Simulation summary

compound	symmetry	method	ΔE$_f$ [eV per atom]
MgSnO2	P4mm	PBE+D3(BJ)	-1.81